[r2SCAN] SnSO4, sheet: theoretical band gap = 4.79 eV
[PBE] hexagonal La2O2S in P-3m1, +1.5% biaxial strain in the (0001) plane, other dimensions held: theoretical band gap = 3.03 eV
[LDA] GaScN2 in No. 166: theoretical band gap = 1.34 eV
[r2SCAN+rVV10] Ge2VBiS5 in No. 156, P = 3 GPa: theoretical band gap = 0.00 eV